chalcopyrite CuAlTe2(110), t_film = 10.8 Å by PBE+D3(BJ) → VBM depth below vacuum 5.0 eV
MgHg2Te3 in I-4m2, (100) surface, 9.2 Å film by r2SCAN+rVV10 → VBM depth below vacuum 5.4 eV
ordered W0.5Mo0.5Te2, 2D sheet by DFT (LDA) → VBM depth below vacuum 5.1 eV
MgHgZnS3 in P3m1, (11-20) surface, 6.0 Å film by RPBE+U → VBM depth below vacuum 5.9 eV